According to HSE06, a (110)-oriented film of Zn2ZrMg (~9 Å thick, outermost Mg replaced by Li) has an electron work function of 3.76 eV.
At the HSE12 level, the (0 1 0) facet of Cr2FeSe4 (space group C2/m) (thickness t = 9.0 Å) (remark: doubtful: it includes the strain energy of another functional's geometry) shows a γ_surf of 0.79 J m⁻².
According to WC, vanadium dioxide (space group Pbca) has a magnetization M of 0.33 μ_B/atom.
According to PET-OMat-S (machine-learned potential), a neutral Co vacancy (site 1 of 4) in TiTaIr2Co4 (space group Pmm2) (32-atom cell, from the pure elements) has a defect formation enthalpy ΔHf of 2.10 eV.
According to MACE-MPA-0 (machine-learned potential), Zr4WZn3 (space group P4/mmm) (remark: without LO-TO splitting) has a highest-frequency Γ mode without LO–TO splitting of 181 1/cm.
According to HSE06, an In-on-Sn substitution (InSn) in SnGeBi2Te5 (space group R3m) (1/4 substitution) has a theoretical largest spacing between adjacent energy levels near the Fermi level of 0.322 eV and a theoretical gap between the highest occupied and lowest unoccupied levels of 0.000 eV.
According to HSE06, a S-on-Se substitution (SSe) in Ba4SbSe2Br (space group I4/mmm) (1/8 substitution) has a theoretical largest spacing between adjacent energy levels near the Fermi level of 1.173 eV and a theoretical gap between the highest occupied and lowest unoccupied levels of 1.173 eV.
According to SCAN+rVV10, a (001)-oriented film of ScTbGe (~8 Å thick, outermost Tb replaced by Lu) has an electron work function of 2.75 eV.